compound & symmetry & case & theory & result \\
\hline
HfCoGe & Pnma & +1.2% biaxial strain in the (001) plane & r2SCAN meta-GGA & first-shell Co bond distance (max.) 2.460 Å; εzz (z normal to the (001) plane) -1.046 % \\
monoclinic ordered AgAlS1.5Te0.5 & No. 5 & +0.8% axial strain in the [001] direction & HSE06 hybrid DFT & calculated bandgap 2.62 eV \\
tetragonal ZnAt2 & No. 122 & - & HSE06 hybrid DFT & formation energy per atom -0.92 eV atom⁻¹ \\
tetragonal Al3Cu8CoTi4 & No. 123 & under biaxial strain of -0.8% in the (001) plane & HSE06 hybrid DFT & calculated bandgap 0.00 eV \\
orthorhombic ordered Ga0.75Al0.25P0.25As0.75 & No. 25 & - & GFN1-xTB (tight binding) & volume per atom 23.1 A^3/atom \\
Na2O & P42/mnm & - & GW (G₀W₀@r²SCAN) & calculated bandgap 2.57 eV \\
tetragonal MnBaAs & No. 129 & - & PBEsol+DMFT & calculated bandgap 0.00 eV \\
tetragonal MoTa6 & No. 139 & under 6 GPa pressure & r2SCAN meta-GGA & volume per atom 17.2 A^3/atom \\
rhombohedral GaCu2CoSc4 & No. 166 & under biaxial strain of +1.2% in the (10-10) plane & r2SCAN meta-GGA & volume per atom 17.1 A^3/atom \\
Cu6GaSb & Pmm2 & - & r2SCAN meta-GGA & unit-cell parameter a 4.210 Å; lattice constant b 5.487 Å; unit cell dimension c 4.609 Å; density 8.932 g/cc; average nearest-neighbor distance 2.579 Å; minimum first-shell distance around Sb 2.686 Å \\
tetragonal ordered Hg0.2Zn0.8S0.6Se0.4 & No. 119 & - & PET-MAD-S 1.6 (machine-learned potential) & min. optical phonon freq. at Γ (imag. as negative) 15.84 1/cm \\
tetragonal Al2CuRu & No. 123 & - & WC & Debye characteristic temperature from elastic data 509.9 K \\